Calculated properties

Cs2Ag2ZrS4 in C222 by rSCAN (remark: doubtful: it includes the strain energy of another functional's geometry) => ΔH_f -1.24 eV atom⁻¹
BeZnTe2 in P-4m2, +1.6% uniaxial strain along [110], other dimensions held by HSE06 => calculated direct gap E_g,dir 2.823 eV
tetragonal Ni2 Pd1 Sn1 in P4/mmm by PET-OMAD-S (machine-learned potential) => bulk modulus 171 GPa
YCuGa2Al4 in P4/mmm by HSE06 (remark: doubtful: it includes the strain energy of another functional's geometry) => ΔH_f -0.35 eV atom⁻¹
orthorhombic Al1 Bi1 In1 Sb1 in Pmm2, under biaxial strain of -2.4% in the (010) plane by vdW-DF2 => atomic volume 36.8 Å^3/atom
tetragonal Ag4 Ge1 Pd4 in I4/mmm by HSE12s => lowest Γ-point phonon frequency excluding acoustic modes (imaginary reported as negative) 69.66 cm-1
monoclinic Br1 Ga1 I2 in C2/m, at 3 gigapascals by r2SCAN+D3(BJ) => calculated E_gap 2.62 eV
trigonal C1 N2 V6 in P312 by r2SCAN => phonon-limited basal-plane resistivity at 300 K 33.61 μΩ cm, phonon-limited resistivity along the c axis at 300 K 22.87 μΩ cm, total EPC strength λ 0.363, 300 K electron mean free path 4.702 nm
rhombohedral Br1 Ca2 P1 in R-3m by HSE06@PBE => calculated direct gap E_g,dir 2.718 eV
monoclinic Bi3 S3 Sb1 Te3 in Pm, [010] axis strained uniaxially by -0.8% by rVV10 => lowest Γ-point phonon frequency excluding acoustic modes (imaginary reported as negative) -30.83 cm-1
tetragonal Cl1 Lu1 O4 Sb2 in P4/mmm, under biaxial strain of +0.8% in the (100) plane by HSE06 => calculated direct gap E_g,dir 2.487 eV
tetragonal As4 Ge1 Mg2 Si1 in I-4 by r2SCAN (remark: without LO-TO splitting) => ω_max(Γ) 384 cm-1